triclinic SnHf3B8O20 (P1, #1); DFT-r2SCAN; volume: 8.5 Å³ per atom